Calculated properties

Compound & Space group & Functional & Mean distance from the P site to its 3 nearest neighbours [Å] \\
\hline
FePTe & P21/c & hybrid DFT (HSE06) & 2.225 \\
SrPtP2 & P2/m & DFT (PBEsol) & 2.337 \\
P2Te5 & C2/m & r2SCAN+D3(BJ) & 2.571 \\